DFT results

- gallium(III) phosphide, Cd$_{\mathrm{Ga}}$-Si$_{\mathrm{Ga}}$ pair, charge 0, atom: P with 1 Si at 2.24 Å, 2 Ga at 2.37 Å and 1 Cd at 2.53 Å, 2.2 Å from the defect: HSE06 ΔSCF on r2SCAN geometries (remark: such values missed their lab check, which had only other elements; one k-point can split like atoms by about 0.3 eV) core-level P 2p binding-energy shift (relative to the perfect crystal) 0.03 eV
- indium(III) phosphide, Rh$_{\mathrm{In}}$ defect, charge +2, atom: P with 1 Rh at 2.27 Å and 3 In at 2.65 Å, 2.3 Å from the defect: HSE06 ΔSCF on r2SCAN geometries (remark: such values missed their lab check, which had only other elements; one k-point can split like atoms by about 0.3 eV) core-level P 2p binding-energy shift (relative to the perfect crystal) 1.03 eV